In4GaAs3N2 (C2/m) was studied in PET-MAD-S 1.6 (machine-learned potential), where its formation energy per atom equals 0.14 eV/atom.
Within MS-B86bl, tetragonal Sr2HfZrO6 (I4/m) is found to have a formation energy per atom of -3.25 eV/atom.
Within BEEF-vdW, Mo3WRh8 (Cm) (remark: doubtful: it includes the strain energy of another functional's geometry) is found to have a formation energy per atom of -0.22 eV/atom.
Within DFT-PBEsol, Ba2SrIn (P4/mmm) is found to have a formation energy per atom of -0.24 eV/atom.